Simulation summary

Se-on-Si defect in atomic layer 4 (site 8, next to 4 Si atoms) of the Si/amorphous Ti0.50Si0.50 junction, wide sample 7
functional: HSE06 + spin-orbit coupling
segregation energy from the bulk: -0.77 eV
shift of the electron barrier: -0.524 eV